With r2SCAN, we obtain for ZrSc3As2 (space group No. 115) a c-axis resistivity scaling figure of merit (ρ_0λ) of 43.96 10⁻¹⁶ Ω m².